Simulation summary

According to BEEF-vdW, CoIn6 (P4/mmm) (-1% uniaxial strain along [100]) has a calculated band gap of 0.00 eV.

At the DFT (PBEsol) level, tetragonal Ti2LaBaC5 (P4/mmm, tetragonal) shows a K_0 of 124 GPa.

According to DFT (PBEsol), tetragonal CuRu4Mo (I422, tetragonal) has a ΔE_f of 0.45 eV/atom.

According to vdW-DF2, B6PBi3Sb2 (P3m1) (+1.6% uniaxial strain along [1-100]) has an average volume per atom of 20.1 Å³ per atom.

According to r2SCAN+rVV10, CrS2 (P-3m1) has a density of states within about 0.4 eV of the Fermi energy of 0.517 states/eV per atom, a spin polarisation in the vicinity of the Fermi level of 71.71 % and a largest single-site spin moment (m_max) of 2.647 μ_B.

According to r2SCAN meta-GGA, trigonal Hg5Mg3S7Se (P3m1, trigonal) has an average volume per atom of 25.2 Å³ per atom.

At the GW (G0W0@r2SCAN) level, tetragonal ZnBa3P2O (P4/mmm, tetragonal) (under 1.5 GPa) shows a calculated minimum direct energy gap of 1.330 eV.

At the PBEsol+DMFT level, orthorhombic NiPd5Fe6 (Immm, orthorhombic) shows a largest long-lived d-shell local moment in the paramagnetic state of 2.718 μ_B and a maximum instantaneous local moment of a d shell of 2.879 μ_B.

According to r2SCAN meta-GGA, tetragonal Ga3CuBa (I4mm, tetragonal) (+1.6% (001) biaxial strain) has a lattice parameter along the a axis of 4.489 Å, a cell parameter along the c axis of 10.74 Å, a D_calc of 6.293 g/cm³, a mean distance to the closest neighbouring atom of 2.730 Å, a shortest Cu–neighbor distance in the first coordination shell of 2.550 Å and a first-shell Cu bond distance (max.) of 2.611 Å.

According to HSE06+D3(BJ), rhombohedral Sb3Te4 (R-3m, rhombohedral) (under 4.5 GPa) has a density of states within about 0.2 eV of the Fermi energy of 0.386 states/eV per atom.

At the SevenNet-0 (machine-learned potential) level, orthorhombic Zn4Pd4La3 (Immm, orthorhombic) shows a Voigt–Reuss–Hill shear modulus of 10.31 GPa, a Young's modulus (Voigt–Reuss–Hill average) of 29.60 GPa, a ν_VRH of 0.436, a longitudinal sound velocity v_l (polycrystalline) of 3.365 km/s, a polycrystalline shear wave velocity of 1.135 km/s and a Debye temperature derived from elastic moduli of 139.7 K.

According to DFT (PBEsol), antiperovskite AlLu3C (lattice fixed to that of Lu3TlC) (remark: without LO-TO splitting) has an ω_max(Γ) of 372 cm^-1.

According to WC, tetragonal CdAs2 (I4122, tetragonal) (-1% (110) biaxial strain) has a strain energy E_s of 1.813 meV per atom and a ⟨σ_∥⟩ (tension positive) of -1.096 GPa.

At the DFT (PBEsol) level, rhombohedral Ni5Li (R32, rhombohedral) (ferromagnetically ordered) shows a density of states within about 0.4 eV of the Fermi energy of 1.345 states/eV per atom, a spin polarisation in the vicinity of the Fermi level of -57.61 % and a largest single-site spin moment (m_max) of 0.598 μ_B.

According to DFT (PBEsol), tetragonal Ta5Ti2 (I4/mmm, tetragonal) (ε_biax = -3.6% in the (100) plane, all other strains zero) has a density of states within about 0.2 eV of the Fermi energy of 1.519 states/eV per atom, a strain energy E_s of 58.65 meV per atom and a ⟨σ_∥⟩ (tension positive) of -15.84 GPa.

According to DFT-LDA, trigonal CaB2F8 (P-3m1, trigonal) has an average electron effective mass of 1.02 m_0.